DFT results

r2SCAN+rVV10 predicts that Pd2SeTe3 (P2_1) (remark: doubtful: it includes the strain energy of another functional's geometry) has an enthalpy of formation of -0.28 eV atom⁻¹.
DFT-LDA predicts that GaAlTe2 (Cm) (remark: doubtful: it includes the strain energy of another functional's geometry) has an enthalpy of formation of -0.31 eV atom⁻¹.
r²SCAN gives Ni3PtRu2Co (Imm2) an enthalpy of formation of 0.11 eV atom⁻¹.
PET-MAD-S 1.6 (machine-learned potential) gives BaSrSH2 (C2/m) an enthalpy of formation of -1.36 eV atom⁻¹.
HSE gives Zr2HfN (R-3m) (remark: doubtful: it includes the strain energy of another functional's geometry) an enthalpy of formation of -0.93 eV atom⁻¹.
r²SCAN predicts that NiScC2 (P4/nmm) has an enthalpy of formation of -0.44 eV atom⁻¹.
vdW-DF gives MoVC (P3m1) (remark: doubtful: it includes the strain energy of another functional's geometry) an enthalpy of formation of -0.35 eV atom⁻¹.
r²SCAN gives Ni4Co3Fe2Mn (Pmm2) (remark: doubtful) an enthalpy of formation of -0.02 eV atom⁻¹.
PET-OMat-S+D3(BJ) (machine-learned potential) gives Zn4Si4Bi6SbP (P1) an enthalpy of formation of 0.23 eV atom⁻¹.
BLYP predicts that AlCu2Co3Ni6 (Immm) (remark: doubtful: it includes the strain energy of another functional's geometry) has an enthalpy of formation of -0.03 eV atom⁻¹.
rSCAN predicts that SnGeSc4Te8 (C222) (remark: doubtful: it includes the strain energy of another functional's geometry) has an enthalpy of formation of -0.96 eV atom⁻¹.
WC gives AuRuTa (I4mm) (remark: doubtful: it includes the strain energy of another functional's geometry) an enthalpy of formation of -0.18 eV atom⁻¹.